DFT results

Compound	Symmetry	System	Theory	Remark	Result
4H-SiC	-	pair made of vanadium incorporated on the Si sublattice and a Si-on-C antisite, 4H polytype, charge 0, spin 1/2, on the quasi-cubic site of C and the quasi-cubic site of Si, about C1 symmetry, nucleus: Si with 4 C at 1.86 to 1.94 Å, 2.67 Å from the atom with the most spin	r2SCAN on HSE06 geometries	-	N↑ − N↓ in the atom's Voronoi cell 0.014 electrons
tetragonal MgF2	P42/mnm	rutile-type, pulled along [100] with all other stress components at zero	DFT-r2SCAN	-	minimum Mg–F distance at maximum stress among atoms that are neighbors in the unstrained crystal 1.97 Å; maximum Mg–F bond length at peak stress (bonds as defined in the unstrained crystal) 2.29 Å
GaP	-	As_Ga center, charge +2, atom: P with 1 As at 2.35 Å and 3 Ga at 2.42 Å, 2.4 Å from the defect	PBEsol ΔSCF on r2SCAN geometries	such values missed their lab check, which had only other elements; metastable, as the same atoms form a lower defect; one k-point can split like atoms by about 0.3 eV; less sure, as charge may have moved towards the hole	E_B(P 2p) − E_B(P 2p, perfect crystal) 1.23 eV
wurtzite GaN	P63mc	Cr on Ga's site, charge -1, spin 2, about C3v symmetry, nucleus: N with 3 Ga at 1.92 Å and 1 Cr at 2.02 Å, 2.02 Å from the atom with the most spin	PBEsol on HSE06 geometries	-	¹⁴N isotropic hyperfine coupling constant -2.76 MHz; axial part b of the ¹⁴N hyperfine interaction (A∥ = a_iso + 2b) -0.51 MHz; ¹⁴N quadrupole coupling constant e²qQ/h -0.72 MHz; N↑ − N↓ in the atom's Voronoi cell 0.022 electrons
non-crystalline In-Zn oxide of metal composition In:Zn = 1:1	-	O atom (bonded to 3 In and 1 Zn; 2.94 Å from the defect) at an O vacancy (charge 0; the missing O was bonded to 2 In and 2 Zn; nearest metals In at 1.7 Å, In at 2.0 Å, Zn at 2.1 Å, Zn at 2.5 Å and In at 3.6 Å)	DFT-r2SCAN	not checked against measurements; a learned potential made the glass; with the core hole its sign may differ	O 1s binding energy shift in the initial-state approximation, relative to the O mean in the pristine film -0.05 eV; change in the atom's initial-state O 1s binding energy on introducing the defect -0.28 eV
cubic AlP	F-43m	(111)[-1-12] shear loading, all other σ_ij = 0	DFT-r2SCAN	-	stiffness of the softest long-wavelength acoustic mode at a shear strain of 21% 8.1 GPa
gas-phase dissociative electron attachment e⁻ + La(NH2)(NMe2)2 → La(NMe2)2⁻ + NH2	-	-	B2GP-PLYP-D3(BJ)//ωB97X-D3(BJ)	not checked against measurements	thermochemical onset at 0 K 3.36 eV
monoclinic ZrO2	-	F_i-Al_Zr, charge -1, spin 1/2, about C1 symmetry, nucleus: O with 3 Zr at 2.05 to 2.11 Å, 4.6 Å from the atom with the most spin	DFT-HSE06	this charge is never the stable one	smallest-magnitude principal value of the ¹⁷O hyperfine tensor -1.29 MHz; ¹⁷O principal hyperfine coupling constant (middle by magnitude) -1.48 MHz; largest-magnitude principal value of the ¹⁷O hyperfine tensor -10.2 MHz; core-polarisation term of the isotropic ¹⁷O HFCC 2.37 MHz
diamond cubic Si	Fd-3m	Au on Si's site next to Sn on Si's site, in its lowest form at each charge	DFT-HSE06	the spin is unsure	CTL (+1/0) referenced to the valence band edge, cell volume changed hydrostatically by -1.5% 0.341 eV; CTL (+1/0) referenced to the valence band edge, cell volume changed hydrostatically by +1.5% 0.338 eV; ε(+1/0) − E_VBM at -2% (001) biaxial strain, lowest-energy orientation 0.346 eV; ε(+1/0) − E_VBM at +2% (001) biaxial strain, lowest-energy orientation 0.153 eV; ε(+1/0) − E_VBM for the lowest-energy orientation under [110] uniaxial stress at -1% strain 0.260 eV; ε(+1/0) − E_VBM for the lowest-energy orientation under [110] uniaxial stress at +1% strain 0.315 eV
amorphous oxide with a metal composition of In:Ga:Zn = 4:1:1	-	O atom (bonded to 3 In; to 3 In and 1 Ga without the defect; 2.87 Å from the defect) at an O vacancy with one H 4.2 Å away (charge -1; as H on metal; the missing O was bonded to 1 In and 2 Ga; the metals nearest to the vacant site are Zn at 1.7 Å, In at 1.8 Å, In at 2.3 Å, In at 2.4 Å and Ga at 3.5 Å)	DFT-r2SCAN	not checked against measurements; a learned potential made the glass; metals trap two of the electrons, and in HSE06 such forms are almost never as stable as charge +1; without the cell's charged background, about 0.2 eV higher per unit of positive charge; with the core hole its sign may differ	O 1s binding energy shift in the initial-state approximation, relative to the O mean in the pristine film -0.38 eV; change in the atom's initial-state O 1s binding energy on introducing the defect -0.13 eV
Ti_ad on free-standing 1L 2H-MoS2 at ε_biax = −2%	-	-	rev-vdW-DF2	such values missed their lab check	double donor level (2+/+) above E_v -0.15 eV; double donor level (2+/+) below E_c 1.96 eV; (+2/+1) charge transition level relative to the vacuum level -6.21 eV
amorphous In-Ga-Zn oxide (In:Ga:Zn = 2:1:2)	-	Ga atom (bonded to 5 O; to 4 O without the defect; 2.69 Å from the defect) at an O vacancy (charge 0; the missing O was bonded to 2 Ga and 1 Zn; nearest metals Ga at 1.3 Å, Zn at 1.9 Å, Ga at 2.7 Å, Zn at 2.8 Å and In at 3.4 Å)	LAK on r2SCAN geometries	such values missed their lab check; a learned potential made the glass; includes a lasting rearrangement of the glass	gallium-71 quadrupolar coupling C_Q -24.5 MHz
amorphous oxide with a metal composition of In:Ga:Zn = 3:1:1	-	In atom (neighbours O at 2.10, 2.15, 2.16, 2.20, 2.25 and 2.32 Å; nearest metal In at 3.14 Å; 4.61 Å from the defect) at an O vacancy holding one H (charge 0; as H on metal; the missing O was bonded to 1 In and 3 Zn; nearest metals Zn at 2.0 Å, Zn at 2.0 Å, In at 2.2 Å, Zn at 2.8 Å and In at 3.0 Å)	LAK on r2SCAN geometries	a learned potential made the glass; it may ionize in a larger cell; this form is never the stable one in HSE06	s-like net spin within the atom's PAW radius 0.003 electrons; p contribution to the atom's net spin in its projector augmented-wave (PAW) sphere 0.002 electrons; d-orbital spin population in the atom's PAW sphere 0.002 electrons
hexagonal Hf	P63/mmc	K dissolved	PBEsol on r2SCAN geometries	the same calculation in r2SCAN missed its lab check on differences between solutes	equilibrium activation enthalpy of vacancy-assisted diffusion, with its most stable site as the zero of energy 2.95 eV
reaction MoCp2Cl2(g) + 5 O2(g) → Mo(s) + Cl2(g) + 10 CO(g) + 5 H2(g)	-	-	optB88-vdW//rev-vdW-DF2	this method missed its lab check, putting depositions too far uphill	electronic contribution to the reaction energy -6.48 eV; ΔG at 200 °C with each gas at 1 bar -15.00 eV; ΔG at 300 °C with each gas at 1 bar -16.48 eV; ΔG at 400 °C with each gas at 1 bar -17.97 eV
cubic RhAl	Pm-3m	P_i center, PH3 and H2 partial pressures of 1 bar each, compound formation neglected	RPBE on rescaled r2SCAN geometries	not checked against measurements; the small cell strains the interstitial, raising its energy	log₁₀ c_eq (dissolved P atoms per host atom, T = 100 °C) -69.0; log₁₀ c_eq (dissolved P atoms per host atom, T = 400 °C) -37.7; log₁₀ c_eq (dissolved P atoms per host atom, T = 800 °C) -23.1